DFT results

Ga in place of one Sc atom in the top plane of the Sc-terminated ScSi(010) surface, axes c < a < b by r2SCAN+rVV10 on rescaled rev-vdW-DF2 geometries (remark: the same calculation in rev-vdW-DF2 missed its lab check on pure metals; run without spin, though it may be magnetic) -> formation energy of substitutional Ga at the Sc site relative to GaH3(g) − 3/2 H2(g) and Sc(s) 0.63 eV